Calculated properties

crystal; case; method; remark; nuclear quadrupole coupling constant C_Q of ¹⁷O [MHz]
low-density a-InGaZnO4 (ρ = 4.75 g/cm³); O atom (bonded to 2 In and 2 Zn at 1.90 to 2.25 Å), quenched structure 8, no defects; LAK on r2SCAN geometries; "such values missed their lab check; a learned potential made the glass"; -1.69